Ba2HfTaO6 in Fm-3m was studied in DFT-LDA, where its density of states N(E) averaged over approximately E_F ± 0.2 eV equals 0.186 states/eV per atom.

Within GGA-PBEsol, Ti3N in R-3c is found to have a density of states N(E) averaged over approximately E_F ± 0.2 eV of 0.787 states/eV per atom, a modulus of rigidity (Hill average) of 85.47 GPa, a modulus of elasticity (Hill average) of 219.1 GPa, an elastic stiffness constant C11 of 281.5 GPa, an elastic stiffness constant C12 of 104.5 GPa and an elastic stiffness constant C13 of 110.7 GPa.

Zn5SnSi in P4/mmm was studied in vdW-DF, where its density of states N(E) averaged over approximately E_F ± 0.2 eV equals 0.340 states/eV per atom.

Within HISS, AuAgIn3Sn in Pmm2 (at 1.5 GPa) is found to have a density of states N(E) averaged over approximately E_F ± 0.2 eV of 0.268 states/eV per atom.

Within HSE, Nb3Mo3IrAl in R3 (remark: doubtful: the average over energy may be far from the value at the Fermi level itself, and can even change the other way) is found to have a density of states N(E) averaged over approximately E_F ± 0.2 eV of 0.857 states/eV per atom.

Cr2Tl in I4/mmm was studied in HSE, where its density of states N(E) averaged over approximately E_F ± 0.2 eV equals 0.488 states/eV per atom and its ⟨v_F⟩ equals 5.356 10⁵ m/s.

Within PBEsol+SOC, Sr3CoO6 in C2/m is found to have a density of states N(E) averaged over approximately E_F ± 0.2 eV of 0.744 states/eV per atom, a highest spin magnetic moment among all atomic sites of 1.458 μ_B and a largest orbital moment magnitude on any atom of 0.046 μ_B.

Ni4Au in R-3m (at 2 GPa) was studied in HSE (remark: doubtful: the cell isn't fully relaxed), where its density of states N(E) averaged over approximately E_F ± 0.2 eV equals 0.460 states/eV per atom, its near-E_F spin polarization equals -51.41 % and its highest spin magnetic moment among all atomic sites equals 1.054 μ_B.

Ni2HfGe2 in I4/mmm was studied in SCAN, where its density of states N(E) averaged over approximately E_F ± 0.2 eV equals 0.513 states/eV per atom.

Within v2-sregTM, MnIrCoGe in F-43m (at 12 GPa) is found to have a density of states N(E) averaged over approximately E_F ± 0.2 eV of 0.252 states/eV per atom, a ⟨v_F⟩ of 6.047 10⁵ m/s, a near-E_F spin polarization of 99.65 % and a highest spin magnetic moment among all atomic sites of 3.270 μ_B.

MgHfIrGa in F-43m was studied in PBEsol+SOC, where its density of states N(E) averaged over approximately E_F ± 0.2 eV equals 0.416 states/eV per atom.

LuY2Cu in P4/mmm (on the lattice of LaY2Cu) was studied in HSE, where its density of states N(E) averaged over approximately E_F ± 0.2 eV equals 0.867 states/eV per atom and its ⟨v_F⟩ equals 3.187 10⁵ m/s.

Within GGA-PBEsol, ScYPtGa in Amm2 is found to have a density of states N(E) averaged over approximately E_F ± 0.2 eV of 0.761 states/eV per atom, a ⟨v_F⟩ of 3.134 10⁵ m/s, a modulus of rigidity (Hill average) of 33.09 GPa, a modulus of elasticity (Hill average) of 88.44 GPa, an unscreened plasma energy averaged over polarisation directions of 3.295 eV and a ρ × λ (directional average) of 15.50 10⁻¹⁶ Ω m².

ZrRhNiGa in F-43m was studied in r2SCAN-L, where its density of states N(E) averaged over approximately E_F ± 0.2 eV equals 0.769 states/eV per atom and its ⟨v_F⟩ equals 3.457 10⁵ m/s.

Within r²SCAN, MnFe2Si in Fm-3m (-0.8% biaxial strain in the (110) plane) is found to have a density of states N(E) averaged over approximately E_F ± 0.2 eV of 0.843 states/eV per atom, a ⟨v_F⟩ of 1.579 10⁵ m/s, a near-E_F spin polarization of 99.26 %, a highest spin magnetic moment among all atomic sites of 2.797 μ_B, a strain energy of 1.460 meV atom⁻¹ and an avg. in-plane stress (+ = tension) of -3.488 GPa.

B2 YCd in Pm-3m was studied in vdW-DF2, where its density of states N(E) averaged over approximately E_F ± 0.2 eV equals 1.281 states/eV per atom and its ⟨v_F⟩ equals 2.797 10⁵ m/s.

Within r2SCAN+SOC, WGeSi in C2/c is found to have a density of states N(E) averaged over approximately E_F ± 0.2 eV of 0.362 states/eV per atom.

Mg2NbCu3 in P4/mmm was studied in GGA-PBEsol, where its density of states N(E) averaged over approximately E_F ± 0.2 eV equals 0.439 states/eV per atom, its modulus of rigidity (Hill average) equals 44.40 GPa, its modulus of elasticity (Hill average) equals 116.2 GPa, its elastic stiffness constant C11 equals 130.1 GPa, its elastic stiffness constant C12 equals 86.76 GPa and its elastic stiffness constant C13 equals 85.69 GPa.

ordered Sn0.5Ge0.5 in R-3m (at 2 GPa) was studied in r²SCAN, where its density of states N(E) averaged over approximately E_F ± 0.2 eV equals 0.132 states/eV per atom.

Within WC, orthorhombic SrCuO2 (-2% biaxial strain in the (010) plane) (remark: doubtful: a missing or small moment may come from starting with too little spin, or none) is found to have a density of states N(E) averaged over approximately E_F ± 0.2 eV of 0.174 states/eV per atom.

Within TM, TiCrRu5Ir in Amm2 (at 16 GPa) is found to have a density of states N(E) averaged over approximately E_F ± 0.2 eV of 0.982 states/eV per atom.

Within HSE, RhTeS2 in C2/m (+2.4% biaxial strain in the (001) plane) is found to have a density of states N(E) averaged over approximately E_F ± 0.2 eV of 0.271 states/eV per atom and a ⟨v_F⟩ of 6.592 10⁵ m/s.

Within GGA-PBEsol, SrYAl4 in I-4m2 is found to have a density of states N(E) averaged over approximately E_F ± 0.2 eV of 0.648 states/eV per atom.

InAl3N2As2 in P3m1 was studied in rev-vdW-DF2, where its density of states N(E) averaged over approximately E_F ± 0.2 eV equals 0.086 states/eV per atom.

Within r2SCAN+rVV10, Ta2MoRh in P4/mmm is found to have a density of states N(E) averaged over approximately E_F ± 0.2 eV of 0.641 states/eV per atom and a ⟨v_F⟩ of 4.531 10⁵ m/s.

Within DFT-LDA, Mn4Pd3Pt in P4/mmm (remark: not the ground state) is found to have a density of states N(E) averaged over approximately E_F ± 0.2 eV of 0.493 states/eV per atom and a highest spin magnetic moment among all atomic sites of 3.892 μ_B.

Mo3Al5 in Cmmm (on the lattice of Ta3Al5) was studied in GGA-PBEsol, where its density of states N(E) averaged over approximately E_F ± 0.2 eV equals 0.786 states/eV per atom.

Within WC, CaLaGa4 in Imm2 is found to have a density of states N(E) averaged over approximately E_F ± 0.2 eV of 0.503 states/eV per atom.

Within vdW-DF3-opt1, VPd in P4/mmm is found to have a density of states N(E) averaged over approximately E_F ± 0.2 eV of 0.945 states/eV per atom, a ⟨v_F⟩ of 3.903 10⁵ m/s, an unscreened plasma energy averaged over polarisation directions of 5.633 eV, a Drude plasma frequency for light polarized in the basal plane of 5.634 eV, an intraband plasma frequency ω_p (E ∥ c) of 5.629 eV and a ρ × λ (directional average) of 7.045 10⁻¹⁶ Ω m².

Within LAK, WPt2 in Immm is found to have a density of states N(E) averaged over approximately E_F ± 0.2 eV of 0.536 states/eV per atom and a ⟨v_F⟩ of 5.772 10⁵ m/s.

Ta3Mo5 in Im-3m (on the lattice of V3Mo5) was studied in optB88-vdW, where its density of states N(E) averaged over approximately E_F ± 0.2 eV equals 0.452 states/eV per atom.

Within optB88-vdW, Zr2ZnN in R-3m is found to have a density of states N(E) averaged over approximately E_F ± 0.2 eV of 0.576 states/eV per atom and a ⟨v_F⟩ of 3.434 10⁵ m/s.